Calculated properties

With r2SCAN meta-GGA, we obtain for La₄Zn₂O (space group I4/mmm, tetragonal) a B_0 of 58 GPa. Calculations on Th₂C (space group Fd3̄m, cubic) (nonmagnetic calculation) with r2SCAN meta-GGA yield a B_0 of 57 GPa. With r2SCAN meta-GGA, we obtain for CaTiO₃ (space group R3̄, rhombohedral) (nonmagnetic calculation) a B_0 of 150 GPa. In experiments on CaTiO3 (Pnma), the bulk modulus is 176 GPa. Calculations on ScV₂O₆ (space group Cm, monoclinic) with r2SCAN+U+rVV10 yield a B_0 of 51 GPa. Calculations on RuSi₄P₄ (space group P1, triclinic) with r2SCAN meta-GGA yield a B_0 of 128 GPa. With r2SCAN+U, we obtain for Ca₂VO₃ (space group C2/m, monoclinic) a B_0 of 135 GPa. Calculations on Co5Al6 (space group P-3m1) with r2SCAN meta-GGA yield a B_0 of 152 GPa. With r2SCAN meta-GGA, we obtain for Mn₂Co₂₁B₆ (space group Fm3̄m, cubic) a B_0 of 202 GPa.